First-principles data

* SnGeSi12 (R3m), neutral interstitial O atom (O_i), 56-atom cell: hybrid DFT (HSE06) calculated width of the largest electronic gap close to EF 0.405 eV, calculated HOMO-LUMO energy gap ΔEHL 0.405 eV